Calculations on chlorine replacing selenium in rhombohedral silver indium selenide AgInSe2 in R-3m, #166 (1 out of 26) with HSE06 yield a DOS near EF (about ±0.4 eV) of 0.071 states/eV per atom.
Calculations on the (001) facet of tetragonal zirconium tantalum nitride Zr4TaN4 in I4/m, #87 (4.6-Å-thick slab) with HSE06 yield a calculated band gap Eg of 0.0 eV.
With PBEsol, we obtain for Au5GaSn4 in P1 a DOS near EF (about ±0.4 eV) of 0.382 states/eV per atom.
With LAK, we obtain for neutral boron in an interstitial position in cubic Ir-In compound Ir7In in Fm-3m, #225 (32-atom cell, Ir-rich growth conditions) (remark: doubtful: it includes the strain energy of another functional's geometry) a ΔEf of 1.3 eV.
Calculations on the (11-20) surface of MgGeSb2 in P3m1 (6.6 Å film) with r²SCAN yield a DOS near EF (about ±0.2 eV) of 0.779 states/eV per atom.
With vdW-DF-C09, we obtain for the (10-11) facet of rhombohedral Pt-Ag compound Pt3Ag2 in R-3m, #166 (4.8-Å-thick slab) (remark: doubtful) an electron work function of 5.4 eV.
Calculations on oxygen replacing carbon in tetragonal SrMo2Si2C in P4/mmm, #123 (1 out of 4) with r²SCAN yield a DOS near EF (about ±0.4 eV) of 0.484 states/eV per atom.
Experimentally, MgCl2 (R-3m) has a band gap of 9.2 eV. With evGW0@PBEsol, we obtain for chloromagnesite (MgCl2) a calculated band gap Eg of 8.4 eV.